We ran r2SCAN+rVV10 on RbPbTaS4 (P21/m, no. 11) and found that its occupation n_3p per S atom is 4.7 and its S 3p-band center vs. VBM (occupied states) is -1.72 eV.
We ran r2SCAN meta-GGA on Ca2Mg5Pt3 (Cmc21, no. 36) and found that its occupation n_5d per Pt atom is 9.6 and its Pt 5d-band center vs. E_F (occupied states) is -3.21 eV.
When Lu2BiGaS6 (P21/m, no. 11) is calculated with r2SCAN+rVV10, the occupation n_5d per Lu atom is 1.8, the occupation n_4f per Lu atom is 14, the Lu 4f-band center vs. VBM (occupied states) is -3.74 eV, the occupation n_6s per Bi atom is 1.9, the Bi 6s-band center vs. VBM (occupied states) is -9.90 eV and the occupation n_6p per Bi atom is 2.1.
When C7H14ClN10O6Pr (P-1, no. 2) is calculated with r2SCAN+rVV10, the occupation n_5d per Pr atom is 1.1, the Pr 5d-band center vs. VBM (occupied states) is -3.78 eV, the occupation n_2p per C atom is 2.3, the C 2p-band center vs. VBM (occupied states) is -5.90 eV, the occupation n_2p per O atom is 4.7 and the O 2p-band center vs. VBM (occupied states) is -3.67 eV.
When ScPd14Ga (P4/mmm, no. 123) is calculated with r2SCAN meta-GGA, the occupation n_4p per Ga atom is 2.0 and the Ga 4p-band center vs. E_F (occupied states) is -3.88 eV.
When Sr4Th3UN8 (R-3m) is calculated with r2SCAN meta-GGA, the occupation n_5f per U atom is 2.6, the U 5f-band center vs. E_F (occupied states) is -2.09 eV, the occupation n_2p per N atom is 4.2 and the N 2p-band center vs. E_F (occupied states) is -3.17 eV.
We ran r2SCAN meta-GGA on La3Zn4Sn2 (C2/m) and found that its occupation n_5s per Sn atom is 1.4, its Sn 5s-band center vs. E_F (occupied states) is -7.32 eV, its occupation n_5p per Sn atom is 3.4 and its Sn 5p-band center vs. E_F (occupied states) is -1.88 eV.
We ran r2SCAN meta-GGA on N2H9InP2O8 (Fdd2, no. 43) and found that its occupation n_5p per In atom is 0.8, its In 5p-band center vs. VBM (occupied states) is -4.56 eV, its occupation n_3p per P atom is 1.1, its P 3p-band center vs. VBM (occupied states) is -4.66 eV, its occupation n_2p per O atom is 5.0 and its O 2p-band center vs. VBM (occupied states) is -2.44 eV.
When Pt2SnSb (Pmma) is calculated with r2SCAN meta-GGA, the occupation n_5s per Sb atom is 1.7, the Sb 5s-band center vs. E_F (occupied states) is -9.98 eV, the occupation n_5p per Sb atom is 3.2 and the Sb 5p-band center vs. E_F (occupied states) is -4.34 eV.
When LiH2Cl (Amm2) is calculated with r2SCAN+rVV10, the occupation n_1s per H atom is 1.0, the H 1s-band center vs. VBM (occupied states) is -3.96 eV, the occupation n_3p per Cl atom is 5.8 and the Cl 3p-band center vs. VBM (occupied states) is -0.57 eV.
When Cu5Au2Ge (I4/mmm) is calculated with r2SCAN meta-GGA, the occupation n_4p per Ge atom is 3.5 and the Ge 4p-band center vs. E_F (occupied states) is -4.31 eV.
We ran r2SCAN meta-GGA on Mg2AlSn (I4/mmm, no. 139) and found that its occupation n_3p per Al atom is 2.7, its Al 3p-band center vs. E_F (occupied states) is -3.24 eV, its occupation n_5s per Sn atom is 1.6, its Sn 5s-band center vs. E_F (occupied states) is -7.54 eV, its occupation n_5p per Sn atom is 3.4 and its Sn 5p-band center vs. E_F (occupied states) is -3.40 eV.
When SrRh6Ga12 (R-3m, no. 166) is calculated with r2SCAN meta-GGA, the occupation n_4d per Rh atom is 8.4, the Rh 4d-band center vs. E_F (occupied states) is -2.61 eV, the occupation n_4s per Ga atom is 1.1, the Ga 4s-band center vs. E_F (occupied states) is -6.61 eV, the occupation n_4p per Ga atom is 2.0 and the Ga 4p-band center vs. E_F (occupied states) is -3.61 eV.
We ran r2SCAN meta-GGA on Ba2YSn2F11 (P32, no. 145) and found that its occupation n_5p per Sn atom is 0.9, its Sn 5p-band center vs. VBM (occupied states) is -3.55 eV, its occupation n_2p per F atom is 5.7 and its F 2p-band center vs. VBM (occupied states) is -3.71 eV.
When Ba4Pd2PtO10 (P21/c, no. 14) is calculated with r2SCAN meta-GGA, the occupation n_5p per Ba atom is 5.9, the Ba 5p-band center vs. VBM (occupied states) is -11.18 eV, the occupation n_4d per Pd atom is 7.9, the Pd 4d-band center vs. VBM (occupied states) is -3.76 eV, the occupation n_5d per Pt atom is 7.7 and the Pt 5d-band center vs. VBM (occupied states) is -3.87 eV.
We ran r2SCAN meta-GGA on LiAcHf2N4 (Cmcm, no. 63) and found that its occupation n_2p per N atom is 4.2 and its N 2p-band center vs. VBM (occupied states) is -2.33 eV.
When ZnMnAl4Se8 (P-4) is calculated with r2SCAN+rVV10, the occupation n_3d per Zn atom is 10, the Zn 3d-band center vs. VBM (occupied states) is -6.31 eV, the occupation n_3d per Mn atom is 5.3, the Mn 3d-band center vs. VBM (occupied states) is -2.38 eV, the occupation n_3p per Al atom is 1.7 and the occupation n_4p per Se atom is 4.7.
When Ac2ONF (P3m1) is calculated with r2SCAN meta-GGA, the occupation n_6d per Ac atom is 1.3, the Ac 6d-band center vs. VBM (occupied states) is -2.45 eV, the occupation n_5f per Ac atom is 0.4, the Ac 5f-band center vs. VBM (occupied states) is -2.29 eV, the occupation n_2p per O atom is 4.6 and the O 2p-band center vs. VBM (occupied states) is -2.87 eV.
When C8H14N4O (P-1, no. 2) is calculated with r2SCAN+rVV10, the occupation n_2p per N atom is 3.4 and the N 2p-band center vs. VBM (occupied states) is -5.46 eV.
When MgFeGe2O6 (P21/c, no. 14) is calculated with r2SCAN+U, the occupation n_3d per Fe atom is 6.2, the Fe 3d-band center vs. VBM (occupied states) is -3.25 eV, the occupation n_4s per Ge atom is 0.5, the Ge 4s-band center vs. VBM (occupied states) is -9.43 eV, the occupation n_4p per Ge atom is 1.0 and the Ge 4p-band center vs. VBM (occupied states) is -6.31 eV.
When HfMnNiAl5 (I4mm, no. 107) is calculated with r2SCAN meta-GGA, the occupation n_3p per Al atom is 2.2 and the Al 3p-band center vs. E_F (occupied states) is -4.00 eV.
We ran r2SCAN meta-GGA on Tc4Si7 (P-4c2, no. 116) and found that its occupation n_4d per Tc atom is 6.5, its Tc 4d-band center vs. VBM (occupied states) is -2.86 eV, its occupation n_3p per Si atom is 2.6 and its Si 3p-band center vs. VBM (occupied states) is -4.58 eV.
We ran r2SCAN+U on La2NiAlO6 (C2/m, no. 12) and found that its occupation n_3p per Al atom is 0.6, its Al 3p-band center vs. VBM (occupied states) is -4.13 eV, its occupation n_2p per O atom is 4.9 and its O 2p-band center vs. VBM (occupied states) is -2.47 eV.
We ran r2SCAN+rVV10 on Ta2S8I (I422, no. 97) and found that its occupation n_5d per Ta atom is 3.8, its occupation n_3p per S atom is 4.2, its occupation n_5p per I atom is 5.4 and its I 5p-band center vs. E_F (occupied states) is -1.16 eV.